Simulation summary

beta-molybdenum monoboride in Cmcm by r2SCAN (remark: not checked against measurements) => open-sheet share of the Fermi surface area 94 %, relative Fermi surface area of closed electron-like pockets 6 %
tetragonal V3B2 in P4/mbm by r2SCAN (remark: not checked against measurements) => open-sheet share of the Fermi surface area 79 %, fraction of the total Fermi surface area in closed hole pockets 19 %
B2 ScAg in Pm-3m by r2SCAN (remark: not checked against measurements) => fraction of the total Fermi surface area in closed hole pockets 52 %, open-sheet share of the Fermi surface area 48 %
Nb2SnC MAX phase in P63/mmc by r2SCAN (remark: not checked against measurements) => relative Fermi surface area of closed electron-like pockets 19 %, open-sheet share of the Fermi surface area 81 %
NiAs-type CuSn by r2SCAN (remark: not checked against measurements) => open-sheet share of the Fermi surface area 62 %, fraction of the total Fermi surface area in closed hole pockets 20 %, relative Fermi surface area of closed electron-like pockets 18 %
B2 IrAl by r2SCAN (remark: not checked against measurements) => fraction of the total Fermi surface area in closed hole pockets 48 %, relative Fermi surface area of closed electron-like pockets 52 %